formula, symmetry, theory, result
TiV₃Mo₄, P4/mmm, r2SCAN meta-GGA, principal component of the electric field gradient at the molybdenum site -1.58 ×10²¹ V/m²; EFG asymmetry (Mo) 0.78; magnitude of the Mo quadrupole coupling constant 0.842 MHz; highest ν_NQR(Mo) 0.231 MHz
Ca₄MgGa₂, R3̄m, r2SCAN meta-GGA, principal component of the electric field gradient at the magnesium site -0.17 ×10²¹ V/m²; EFG asymmetry (Mg) 0.00; magnitude of the Mg quadrupole coupling constant 0.839 MHz; highest ν_NQR(Mg) 0.252 MHz; principal component of the electric field gradient at the gallium site -0.95 ×10²¹ V/m²; EFG asymmetry (Ga) 0.00
Sr₂BiInS₅, Cmc2₁, r²SCAN+rVV10, principal component of the electric field gradient at the bismuth site -16.9 ×10²¹ V/m²; EFG asymmetry (Bi) 0.19; magnitude of the Bi quadrupole coupling constant 172 MHz; highest ν_NQR(Bi) 28.7 MHz; principal component of the electric field gradient at the indium site 10.3 ×10²¹ V/m²; EFG asymmetry (In) 0.75
LaSeCl, Pnma, r²SCAN+rVV10, principal component of the electric field gradient at the chlorine site 4.18 ×10²¹ V/m²; EFG asymmetry (Cl) 0.19; magnitude of the Cl quadrupole coupling constant 8.27 MHz; highest ν_NQR(Cl) 4.16 MHz
ZnMn₂GeO₆, R3, r²SCAN+U, principal component of the electric field gradient at the zinc site 4.68 ×10²¹ V/m²; EFG asymmetry (Zn) 0.00; magnitude of the Zn quadrupole coupling constant 13.8 MHz; highest ν_NQR(Zn) 4.14 MHz; principal component of the electric field gradient at the germanium site 1.73 ×10²¹ V/m²; EFG asymmetry (Ge) 0.00
CuMnBr₆, C2/m, r²SCAN+U+rVV10, principal component of the electric field gradient at the copper site -12.8 ×10²¹ V/m²; EFG asymmetry (Cu) 0.05; magnitude of the Cu quadrupole coupling constant 68.2 MHz; highest ν_NQR(Cu) 34.1 MHz; principal component of the electric field gradient at the manganese site -2.25 ×10²¹ V/m²; EFG asymmetry (Mn) 0.02
FeTi₂O₅, C2/c, r²SCAN+U, principal component of the electric field gradient at the iron site 16.7 ×10²¹ V/m²; EFG asymmetry (Fe) 0.36; principal component of the electric field gradient at the titanium site -1.57 ×10²¹ V/m²; EFG asymmetry (Ti) 0.81; magnitude of the Ti quadrupole coupling constant 9.37 MHz; highest ν_NQR(Ti) 1.87 MHz
Ca₂ZnIn, P4/mmm, r2SCAN meta-GGA, principal component of the electric field gradient at the calcium site -0.12 ×10²¹ V/m²; EFG asymmetry (Ca) 0.00; magnitude of the Ca quadrupole coupling constant 0.123 MHz; highest ν_NQR(Ca) 0.026 MHz; principal component of the electric field gradient at the zinc site 2.00 ×10²¹ V/m²; EFG asymmetry (Zn) 0.00
Zr6BP2, P-62m, r2SCAN meta-GGA, principal component of the electric field gradient at the boron site -0.84 ×10²¹ V/m²; EFG asymmetry (B) 0.00; magnitude of the B quadrupole coupling constant 0.824 MHz; highest ν_NQR(B) 0.412 MHz; principal component of the electric field gradient at the phosphorus site -0.04 ×10²¹ V/m²; EFG asymmetry (P) 0.00
KCrP₂O₇, P2₁/c, r²SCAN+U, principal component of the electric field gradient at the potassium site -1.42 ×10²¹ V/m²; EFG asymmetry (K) 0.07; magnitude of the K quadrupole coupling constant 2.07 MHz; highest ν_NQR(K) 1.04 MHz; principal component of the electric field gradient at the chromium site 0.46 ×10²¹ V/m²; EFG asymmetry (Cr) 0.78
CH₇F₅N₆O₂S, P1̄, r²SCAN+rVV10, principal component of the electric field gradient at the carbon site 2.59 ×10²¹ V/m²; EFG asymmetry (C) 0.08; principal component of the electric field gradient at the sulfur site -6.90 ×10²¹ V/m²; EFG asymmetry (S) 0.06; magnitude of the S quadrupole coupling constant 11.6 MHz; highest ν_NQR(S) 5.80 MHz
CeRu2Si2, I4/mmm, r2SCAN meta-GGA, principal component of the electric field gradient at the ruthenium site 4.71 ×10²¹ V/m²; EFG asymmetry (Ru) 0.00; magnitude of the Ru quadrupole coupling constant 52.3 MHz; highest ν_NQR(Ru) 15.7 MHz; principal component of the electric field gradient at the silicon site 2.56 ×10²¹ V/m²; EFG asymmetry (Si) 0.00